Computed values

r2SCAN gives tetragonal Nb2MoPd2 (I4/mmm) a formation energy per atom of -0.30 eV/atom.

r2SCAN gives tetragonal ordered AuGa0.5Al1.5 (I-42d) a formation energy per atom of -0.42 eV/atom.

r2SCAN+rVV10 predicts that monoclinic CaBe2Si2 (C2/m) (nonmagnetic calculation) has a formation energy per atom of -0.28 eV/atom.

PBEsol gives cubic RhIrCuSn (F-43m) a formation energy per atom of -0.18 eV/atom.

r2SCAN+D4 gives rhombohedral LiI3 (R32) a formation energy per atom of -0.56 eV/atom.

r2SCAN+rVV10 gives trigonal CaMg2Br6 (P-31m) a formation energy per atom of -1.89 eV/atom.

r2SCAN gives cubic MgPdSn (F-43m) a formation energy per atom of -0.55 eV/atom.

r2SCAN+rVV10 gives hexagonal PrPd2In (P6_3/mmc) a formation energy per atom of -0.83 eV/atom.